Calculations on the reaction O-H* + InMe3 → O-InMe2* + CH4 (first ligand exchange) on Si(100)-2×1 slab with one OH on every dimer atom on one side of the row and one H on every dimer atom on the other (1.18 nm² cell) with r2SCAN+rVV10 (remark: its k-points omit Γ, so the gap may be too wide) yield an E_LUMO − E_vac of the slab after reaction, with any gaseous byproduct removed of -3.16 eV.